DFT results

We ran GGA-PBEsol on N_O (2-fold site) in BiSi2NbO8 in I-4m2 (substitution level 1/24) and found that its substitutional energy is 4.16 eV.
When the (010) surface of Sc2InY2N5 in Immm (9.3 Å thick) is calculated with DFT-LDA (remark: doubtful: it includes the strain energy of another functional's geometry), the specific surface energy is 1.23 J/m2.
We ran GGA-PBE on the (11-20) surface of GeSiCSn in P3m1 (7.4 Å thick) and found that its E_vac − E_VBM is 4.51 eV.
When Pt6TaGeSi in P-6 is calculated with GGA-PBE, the DOS within ~0.4 eV of E_F is 0.361 states/eV per atom.
When Mo3InSe3 in P63/m is calculated with TPSS (remark: doubtful: it includes the strain energy of another functional's geometry), the ΔE_f is -0.44 eV/atom.
We ran GGA-PBE on the (100) surface of TaNbAsP in Imm2 (6.7 Å film) and found that its workfunction is 4.82 eV.
We ran GGA-PBE on the (001) surface of rock-salt NaF in Fm-3m (7.0 Å thick) and found that its specific surface energy is 0.26 J/m2.
We ran r²SCAN on the (010) surface of MgZn2O3 in Imm2 (14.5 Å thick) and found that its conduction band minimum below the vacuum level is 4.20 eV.